Simulation summary

formula  space group  system  functional  remark  result
cubic AuFe₄Ti  #216  neutral Ti_Au, supercell size: 24 atoms  TASK  doubtful  near-Fermi-level density of states (DOS, window half-width ≈ 0.4 eV) 0.632 states/eV per atom; DOS spin polarization near E_F -56.28 %; net spin magnetization integrated over the cell 31.99 μ_B; maximum spin magnetic moment on a single atom 2.574 μ_B
monoclinic RhLa₄O₇  #12  -  HSE06  -  near-Fermi-level density of states (DOS, window half-width ≈ 0.4 eV) 0.151 states/eV per atom
Y5Ir3  Cc  neutral Ir-on-Y antisite (6-fold site), 32-atom cell  PBEsol  -  near-Fermi-level density of states (DOS, window half-width ≈ 0.4 eV) 0.661 states/eV per atom
tetragonal Sc₂La₅Mg  #107  -  HISS  doubtful: it relaxed to a cell whose proportions differ from the given one's by over 8%  near-Fermi-level density of states (DOS, window half-width ≈ 0.4 eV) 0.931 states/eV per atom
Y6In2C  Fm-3m  Si substituting for C, 1 in 4  r2SCAN+SOC  -  near-Fermi-level density of states (DOS, window half-width ≈ 0.4 eV) 0.693 states/eV per atom
trigonal CoZr₆Se₂  #157  neutral V_Zr (14-fold site), supercell size: 27 atoms  GAM  -  near-Fermi-level density of states (DOS, window half-width ≈ 0.4 eV) 0.805 states/eV per atom
rhombohedral V₂Zr₂HfN₅  #166  neutral Vac_N (next to 3 Hf and 3 V), supercell size: 40 atoms  r2SCAN  -  near-Fermi-level density of states (DOS, window half-width ≈ 0.4 eV) 0.503 states/eV per atom; DOS spin polarization near E_F 41.91 %; net spin magnetization integrated over the cell 13.55 μ_B; maximum spin magnetic moment on a single atom 1.682 μ_B
rhombohedral GaZr₂N  #160  neutral V_Ga, supercell size: 28 atoms  r2SCAN-L  -  near-Fermi-level density of states (DOS, window half-width ≈ 0.4 eV) 0.487 states/eV per atom